crystal	system	method	remark	result
isolated V⁰–Nb⁰ atom pair	state: lowest found, energy reference: free atoms	scalar-relativistic Hartree-Fock	not checked against measurements	interaction energy ΔE_int at 1.2 Å 42.17 eV; interaction energy ΔE_int at 1.3 Å 26.82 eV; interaction energy ΔE_int at 1.4 Å 17.39 eV; interaction energy ΔE_int at 1.5 Å 11.55 eV; interaction energy ΔE_int at 1.6 Å 7.942 eV; interaction energy ΔE_int at 1.8 Å 4.256 eV
isolated Sb⁰–Pt⁰ atom pair	state: lowest found, energy reference: free atoms	scalar-relativistic r²SCAN	not checked against measurements	interaction energy ΔE_int at 0.9 Å 505.6 eV; interaction energy ΔE_int at 1 Å 320.3 eV; interaction energy ΔE_int at 1.1 Å 205.5 eV
isolated Li⁰–Ag⁰ atom pair	state: lowest found, energy reference: free atoms	scalar-relativistic CCSD(T)	not checked against measurements	interaction energy ΔE_int at 0.1 Å 9486.2 eV; interaction energy ΔE_int at 0.125 Å 6532.9 eV; interaction energy ΔE_int at 0.15 Å 4738.5 eV; interaction energy ΔE_int at 0.2 Å 2798.9 eV; interaction energy ΔE_int at 0.25 Å 1813.3 eV; interaction energy ΔE_int at 0.3 Å 1215.7 eV
an isolated pair of neutral Se and Au atoms	lowest electronic state found, relative to the separate atoms	scalar-relativistic LDA	not checked against measurements	interaction energy ΔE_int at 0.8 Å 569.2 eV; interaction energy ΔE_int at 0.9 Å 349.1 eV; interaction energy ΔE_int at 1 Å 215.5 eV; interaction energy ΔE_int at 1.1 Å 132.4 eV; interaction energy ΔE_int at 1.2 Å 81.48 eV; interaction energy ΔE_int at 1.3 Å 49.82 eV
isolated Be⁰–Ar⁰ atom pair	state: lowest found, energy reference: free atoms	scalar-relativistic MP2	not checked against measurements	interaction energy ΔE_int at 3.5 Å 0.013 eV
isolated F⁰–Ba⁰ atom pair	state: lowest found, energy reference: free atoms	scalar-relativistic ωB97M-V	not checked against measurements	interaction energy ΔE_int at 1.1 Å 42.93 eV; interaction energy ΔE_int at 1.2 Å 24.63 eV; interaction energy ΔE_int at 1.3 Å 13.48 eV; interaction energy ΔE_int at 1.4 Å 6.476 eV; interaction energy ΔE_int at 1.5 Å 1.928 eV; interaction energy ΔE_int at 1.6 Å -1.097 eV
isolated Be⁰–Sr⁰ atom pair	state: lowest found, energy reference: free atoms	scalar-relativistic ωB97M-V	not checked against measurements	interaction energy ΔE_int at 0.8 Å 95.66 eV; interaction energy ΔE_int at 0.9 Å 64.25 eV; interaction energy ΔE_int at 1 Å 43.33 eV; interaction energy ΔE_int at 1.1 Å 29.51 eV; interaction energy ΔE_int at 1.2 Å 20.50 eV; interaction energy ΔE_int at 1.3 Å 14.67 eV
isolated In⁰–Au⁰ atom pair	state: lowest found, energy reference: free atoms	scalar-relativistic ωB97M-V	not checked against measurements	interaction energy ΔE_int at 0.4 Å 8466.1 eV; interaction energy ΔE_int at 0.45 Å 5899.8 eV; interaction energy ΔE_int at 0.5 Å 4250.0 eV; interaction energy ΔE_int at 0.6 Å 2365.4 eV; interaction energy ΔE_int at 0.7 Å 1364.6 eV; interaction energy ΔE_int at 0.8 Å 808.4 eV
an isolated pair of neutral F and Na atoms	lowest electronic state found, relative to the separate atoms	scalar-relativistic ωB97M-V	not checked against measurements	interaction energy ΔE_int at 0.35 Å 720.7 eV; interaction energy ΔE_int at 0.4 Å 504.4 eV; interaction energy ΔE_int at 0.45 Å 359.7 eV; interaction energy ΔE_int at 0.5 Å 261.3 eV; interaction energy ΔE_int at 0.6 Å 145.9 eV; interaction energy ΔE_int at 0.7 Å 88.25 eV
isolated O⁰–As⁰ atom pair	state: lowest found, energy reference: free atoms	scalar-relativistic CCSD(T)	not checked against measurements	interaction energy ΔE_int at 0.45 Å 733.5 eV; interaction energy ΔE_int at 0.5 Å 536.0 eV; interaction energy ΔE_int at 0.6 Å 304.8 eV; interaction energy ΔE_int at 0.7 Å 183.5 eV; interaction energy ΔE_int at 0.8 Å 110.5 eV; interaction energy ΔE_int at 0.9 Å 63.02 eV
an isolated pair of neutral Si and Kr atoms	lowest electronic state found, relative to the separate atoms	scalar-relativistic r²SCAN	not checked against measurements	interaction energy ΔE_int at 0.5 Å 1045.0 eV; interaction energy ΔE_int at 0.6 Å 592.7 eV; interaction energy ΔE_int at 0.7 Å 353.9 eV; interaction energy ΔE_int at 0.8 Å 227.0 eV; interaction energy ΔE_int at 0.9 Å 153.2 eV; interaction energy ΔE_int at 1 Å 105.8 eV
isolated Ga⁰–Tl⁰ atom pair	state: lowest found, energy reference: free atoms	scalar-relativistic LDA	not checked against measurements; lacks spin-orbit coupling, which matters here	interaction energy ΔE_int at 1.8 Å 4.039 eV; interaction energy ΔE_int at 2 Å 0.400 eV; interaction energy ΔE_int at 2.2 Å -1.100 eV; interaction energy ΔE_int at 2.4 Å -1.631 eV
an isolated pair of neutral Ba and Tl atoms	lowest electronic state found, relative to the separate atoms	scalar-relativistic MP2	not checked against measurements	interaction energy ΔE_int at 1 Å 383.1 eV; interaction energy ΔE_int at 1.1 Å 247.7 eV
isolated Al⁰–Sb⁰ atom pair	state: lowest found, energy reference: free atoms	scalar-relativistic LDA	not checked against measurements	interaction energy ΔE_int at 2 Å -0.978 eV; interaction energy ΔE_int at 2.2 Å -2.039 eV; interaction energy ΔE_int at 2.4 Å -2.538 eV
an isolated pair of neutral Li and Y atoms	lowest electronic state found, relative to the separate atoms	scalar-relativistic CCSD(T)	not checked against measurements; less sure, as one determinant describes the pair poorly	interaction energy ΔE_int at 1.3 Å 10.26 eV; interaction energy ΔE_int at 1.4 Å 7.083 eV; interaction energy ΔE_int at 1.5 Å 4.982 eV; interaction energy ΔE_int at 1.6 Å 3.571 eV
isolated Mo⁰–Hg⁰ atom pair	state: lowest found, energy reference: free atoms	scalar-relativistic MP2	not checked against measurements	interaction energy ΔE_int at 1.4 Å 51.28 eV; interaction energy ΔE_int at 1.5 Å 35.01 eV; interaction energy ΔE_int at 1.6 Å 24.25 eV; interaction energy ΔE_int at 1.8 Å 11.28 eV; interaction energy ΔE_int at 2 Å 4.860 eV; interaction energy ΔE_int at 2.2 Å 1.843 eV
isolated S⁰–Mo⁰ atom pair	state: lowest found, energy reference: free atoms	scalar-relativistic Hartree-Fock	not checked against measurements	interaction energy ΔE_int at 1.1 Å 75.47 eV; interaction energy ΔE_int at 1.2 Å 48.91 eV; interaction energy ΔE_int at 1.3 Å 31.42 eV; interaction energy ΔE_int at 1.4 Å 20.05 eV; interaction energy ΔE_int at 1.5 Å 12.50 eV; interaction energy ΔE_int at 1.6 Å 7.422 eV
an isolated pair of neutral Be and W atoms	lowest electronic state found, relative to the separate atoms	scalar-relativistic PBE0	not checked against measurements; lacks spin-orbit coupling, which matters here	interaction energy ΔE_int at 2.2 Å -1.321 eV
isolated Cr⁰–Os⁰ atom pair	state: lowest found, energy reference: free atoms	scalar-relativistic MP2	not checked against measurements	interaction energy ΔE_int at 0.4 Å 4556.9 eV; interaction energy ΔE_int at 0.45 Å 3179.1 eV; interaction energy ΔE_int at 0.5 Å 2279.9 eV; interaction energy ΔE_int at 0.6 Å 1238.6 eV; interaction energy ΔE_int at 0.7 Å 682.5 eV; interaction energy ΔE_int at 0.8 Å 380.2 eV
isolated Ne⁰–Lu⁰ atom pair	state: lowest found, energy reference: free atoms	scalar-relativistic CCSD(T)	not checked against measurements	interaction energy ΔE_int at 0.25 Å 6802.8 eV; interaction energy ΔE_int at 0.3 Å 4393.5 eV; interaction energy ΔE_int at 0.35 Å 2910.9 eV; interaction energy ΔE_int at 0.4 Å 1997.3 eV; interaction energy ΔE_int at 0.45 Å 1417.5 eV; interaction energy ΔE_int at 0.5 Å 1030.4 eV
isolated S⁰–Xe⁰ atom pair	state: lowest found, energy reference: free atoms	scalar-relativistic ωB97M-V	not checked against measurements	interaction energy ΔE_int at 2 Å 2.148 eV; interaction energy ΔE_int at 2.2 Å 0.796 eV; interaction energy ΔE_int at 2.4 Å 0.458 eV; interaction energy ΔE_int at 2.6 Å 0.523 eV; interaction energy ΔE_int at 2.8 Å 0.331 eV; interaction energy ΔE_int at 3 Å 0.132 eV
isolated Ar⁰–Kr⁰ atom pair	state: lowest found, energy reference: free atoms	scalar-relativistic LDA	the same calculation in r2SCAN missed its lab check on noble gases' repulsion below 80 eV	interaction energy ΔE_int at 3 Å 0.060 eV; interaction energy ΔE_int at 3.25 Å -0.015 eV; interaction energy ΔE_int at 3.5 Å -0.032 eV
an isolated pair of neutral Al and Ta atoms	lowest electronic state found, relative to the separate atoms	scalar-relativistic MP2	not checked against measurements; lacks spin-orbit coupling, which matters here; less sure, as one determinant describes the pair poorly	interaction energy ΔE_int at 2 Å 0.499 eV
isolated Cl⁰–Sn⁰ atom pair	state: lowest found, energy reference: free atoms	scalar-relativistic MP2	not checked against measurements	interaction energy ΔE_int at 0.4 Å 2861.2 eV; interaction energy ΔE_int at 0.45 Å 2074.2 eV; interaction energy ΔE_int at 0.6 Å 915.8 eV; interaction energy ΔE_int at 0.7 Å 544.2 eV; interaction energy ΔE_int at 0.8 Å 328.8 eV; interaction energy ΔE_int at 0.9 Å 207.2 eV
an isolated pair of neutral Cs and Os atoms	lowest electronic state found, relative to the separate atoms	scalar-relativistic PBE0	not checked against measurements	interaction energy ΔE_int at 0.9 Å 520.5 eV; interaction energy ΔE_int at 1 Å 329.7 eV; interaction energy ΔE_int at 1.1 Å 210.5 eV
an isolated pair of neutral B and Hf atoms	lowest electronic state found, relative to the separate atoms	scalar-relativistic r²SCAN	not checked against measurements; lacks spin-orbit coupling, which matters here	interaction energy ΔE_int at 0.7 Å 184.0 eV; interaction energy ΔE_int at 0.8 Å 108.9 eV; interaction energy ΔE_int at 0.9 Å 64.47 eV; interaction energy ΔE_int at 1 Å 38.25 eV; interaction energy ΔE_int at 1.1 Å 22.87 eV; interaction energy ΔE_int at 1.2 Å 13.53 eV
isolated Ru⁰–Pb⁰ atom pair	state: lowest found, energy reference: free atoms	scalar-relativistic MP2	not checked against measurements; lacks spin-orbit coupling, which matters here; far from CCSD(T), as second order isn't enough	interaction energy ΔE_int at 1.8 Å 5.660 eV; interaction energy ΔE_int at 2 Å -0.727 eV
isolated Mn⁰–Xe⁰ atom pair	state: lowest found, energy reference: free atoms	scalar-relativistic CCSD(T)	not checked against measurements	interaction energy ΔE_int at 2.8 Å 0.664 eV; interaction energy ΔE_int at 3 Å 0.415 eV; interaction energy ΔE_int at 3.25 Å 0.221 eV; interaction energy ΔE_int at 3.5 Å 0.108 eV; interaction energy ΔE_int at 3.75 Å 0.045 eV
isolated Pd⁰–Xe⁰ atom pair	state: lowest found, energy reference: free atoms	scalar-relativistic LDA	not checked against measurements	interaction energy ΔE_int at 2.4 Å -1.069 eV
isolated C⁰–Sr⁰ atom pair	state: lowest found, energy reference: free atoms	scalar-relativistic r²SCAN	not checked against measurements	interaction energy ΔE_int at 0.9 Å 67.93 eV; interaction energy ΔE_int at 1 Å 40.64 eV; interaction energy ΔE_int at 1.1 Å 24.31 eV; interaction energy ΔE_int at 1.2 Å 14.58 eV; interaction energy ΔE_int at 1.3 Å 8.682 eV; interaction energy ΔE_int at 1.4 Å 5.019 eV
isolated V⁰–Hf⁰ atom pair	state: lowest found, energy reference: free atoms	scalar-relativistic CCSD(T)	not checked against measurements; lacks spin-orbit coupling, which matters here; less sure, as one determinant describes the pair poorly	interaction energy ΔE_int at 1.5 Å 7.715 eV; interaction energy ΔE_int at 1.6 Å 3.304 eV; interaction energy ΔE_int at 1.8 Å -0.425 eV; interaction energy ΔE_int at 2 Å -1.370 eV
an isolated pair of neutral C and Cd atoms	lowest electronic state found, relative to the separate atoms	scalar-relativistic Hartree-Fock	not checked against measurements	interaction energy ΔE_int at 0.45 Å 824.4 eV; interaction energy ΔE_int at 0.5 Å 619.0 eV; interaction energy ΔE_int at 0.6 Å 348.4 eV; interaction energy ΔE_int at 0.7 Å 198.9 eV; interaction energy ΔE_int at 0.8 Å 118.1 eV; interaction energy ΔE_int at 0.9 Å 73.34 eV